First-principles data

r2SCAN meta-GGA run on NaBaPdH₃ (sodium barium palladium hydride) (P6₃/mmc) finished: Na-site Vzz = -0.116 ×10²¹ V/m², Na quadrupolar asymmetry parameter ηQ = 0.00, Na NQCC (absolute value) = 0.292 MHz, highest-frequency Na NQR line = 0.146 MHz, Ba-site Vzz = 11.0 ×10²¹ V/m², Ba quadrupolar asymmetry parameter ηQ = 0.00
r2SCAN meta-GGA run on TmRuB₂ (thulium ruthenium boride) (Pnma) finished: bare plasma frequency ωpl = 2.16 eV, vF,rms = 1.87 ×10⁵ m/s, electrical resistivity times electron MFP = 21.8 ×10⁻¹⁶ Ω m², lowest plasma frequency ωp = 2.02 eV, maximum plasma frequency = 2.30 eV, best-axis ρλ = 19.5 ×10⁻¹⁶ Ω m²
r2SCAN meta-GGA run on TiPdCd intermetallic (P4/nmm) finished: unscreened free-carrier plasma energy ħω_p = 4.81 eV, lowest bare plasma energy over all polarisations = 2.78 eV, lowest plasmon excitation energy = 10.32 eV, plasmonic FOM (−Re ε/Im ε) at 633 nm = 0.47, solar absorptance of an opaque sample = 35 %, T_vis of a 10 nm film = 22 %
r2SCAN meta-GGA run on SrCuNpS₃ (strontium copper neptunium sulfide) (Cmcm) finished: m(Np) = 3.64 μB
r2SCAN+rVV10 run on Cs₆H₃ClF₂ (C2/m) finished: n(F 2p) per atom summed over filled states = 5.8, barycentre of the filled part of the F 2p band referenced to the valence band edge Ev = -2.99 eV
HSE06 hybrid DFT run on C₁₃H₁₀FNO (P1̄) finished: calculated VBM–CBM gap = 4.06 eV
r2SCAN+rVV10 run on AgAl2Te3I (Cm) finished: electron effective mass m* = 0.39 m₀
r2SCAN+U run on RbFeSbF₆ (P1) finished: electron effective mass me* (5° off the b-axis) = 2.0 m₀, electron effective mass along a direction 25° from the reciprocal axis c* = 4.2 m₀, effective electron mass at 24° to the a* axis = 5.1 m₀
r2SCAN+rVV10 run on Sr₂Pt₄InBi₃ intermetallic (P4̄m2) finished: Sr 4d partial density of states at the Fermi level per eV per Sr atom = 0.47, Pt 5d partial density of states at the Fermi level per eV per Pt atom = 0.36, In 5s partial density of states at the Fermi level per eV per In atom = 0.076, In 5p partial density of states at the Fermi level per eV per In atom = 0.50, Bi 6s partial density of states at the Fermi level per eV per Bi atom = 0.062, Bi 6p partial density of states at the Fermi level per eV per Bi atom = 0.48
r2SCAN meta-GGA run on Mg₂Pd₂Al₃ intermetallic (C2/m) finished: shear modulus = 52.0 GPa, Young's modulus (Y) = 132 GPa, Poisson ratio (ν) = 0.26, density = 4.75 g/cm³, bulk modulus −V(∂P/∂V) = 90.8 GPa, universal anisotropy index (5G_V/GR + KV/KR − 6) = 0.83
r2SCAN shifted to the HSE06 gap run on Ag₆PdF₈ (silver palladium fluoride) (P3̄1m) finished: refractive index in the long-wavelength limit = 1.89, high-frequency dielectric constant ε∞ = 3.56, index of refraction at 589 nm = 1.96, long-wavelength Δn = 0.009, birefringence (λ = 589 nm) = 0.007, photon energy hν at the 1 per micron onset of direct absorption = 2.96 eV
r2SCAN meta-GGA run on Co5Ni4 (I4/mmm) (remark: metallic, and in good metals electrons carry most of the heat) finished: electronic thermal conductivity at 300 K from the Wiedemann–Franz law (PBEsol) = 350 W/(m·K), Pugh's ratio B/G = 2.23, longitudinal sound velocity = 6.22 km s⁻¹, sound velocity vT (shear mode) = 3.29 km s⁻¹, average acoustic velocity = 3.68 km s⁻¹, Debye temperature = 499 K, κ_min = 1.5 W/(m·K)